At the HISS level, KYO2 (P63/mmc) shows a theoretical minimum vertical band gap of 6.650 eV.

At the GW (G0W0@PBE) level, GaTaO₄ (Cmmm) (uniaxial strain ∥ [100]: +1%) shows a theoretical minimum vertical band gap of 3.415 eV.

According to DD-r2SCANH+SOC, FrCs₄HBr₄ (I4/m) has a theoretical minimum vertical band gap of 5.875 eV.

According to PBEsol, LiSrP (P63/mmc) has a theoretical minimum vertical band gap of 1.367 eV.